Computed values

Q: What does DFT (r2SCAN) give for NaSrBO3 (P2_1/c, No. 14)?
A: The bulk modulus is 80 GPa.

Task: estimate the r2SCAN+rVV10 result for NaMo3Te3 (P6_3/m, No. 176).
Answer: bulk modulus 41 GPa

Q: What does DFT (PBEsol) give for Ti2NbSi (Cmcm)?
A: The bulk modulus is 159 GPa.

Q: What does r2SCAN+rVV10 give for GeI2Cl (C2/m, No. 12)?
A: The bulk modulus is 8 GPa.

Task: estimate the r2SCAN+rVV10 result for Sc7PI12 (R-3, No. 148).
Answer: bulk modulus 26 GPa

Task: estimate the r2SCAN+U result for Nd8YCr7O24 (P-1, No. 2).
Answer: bulk modulus 186 GPa

Q: What does DFT (r2SCAN) give for Na2MgGeO4 (Pc, No. 7)?
A: The bulk modulus is 75 GPa.

Task: estimate the DFT (r2SCAN) result for Nd2Ru3Pd (R-3m, No. 166).
Answer: bulk modulus 152 GPa